Computed values

Calculations on Lu2AsBi (R-3m, rhombohedral) with PBEsol yield a formation energy per atom of -1.08 eV atom⁻¹.
Calculations on Pt3Ag2Cu (P-3m1) (+2% uniaxial strain along [11-20]) with EAM (force field) yield a lowest ω_opt(Γ) (< 0 if imaginary) of 33.86 1/cm.
With PET-OMat-S (machine-learned potential), we obtain for SnSi13 (R3m, rhombohedral) a bulk modulus K of 81 GPa.
With r2SCAN, we obtain for GeO2 (Pa-3) a crystal density of 6.720 g/cc, an avg. NN distance r_NN of 1.918 Å, an a of 4.694 Å and a ⟨d⟩ from the Ge site to its 6 NNs of 1.918 Å. In experiments on GeO2 (amorphous), the density is 3.65 g/cm³ (293 K).